Computed values

formula; symmetry; system; functional; remark; activation energy for Hf-vacancy-mediated diffusion at equilibrium under Hf-rich conditions, referenced to the most stable site [eV]; Q (V_Hf mechanism, equilibrium, N-rich, from the most stable site) [eV]
hafnium nitride (HfN); Fm-3m, No. 225; Mo dissolved, rich limits from the elemental reference phases or the onset of spontaneous vacancy formation, neglecting secondary compound phases; optB86b-vdW on r²SCAN geometries; the same calculation in r2SCAN missed its lab check; 5.88; 4.22